Within r²SCAN, the (114) face of tetragonal Ca₈As₂S₅ [I4/mmm, No. 139] is found to have a surface energy of 0.73 J/m2.
The (311) face of orthorhombic PdInSn [Cmce, No. 64] was studied in r²SCAN, where its surface energy equals 0.83 J/m2.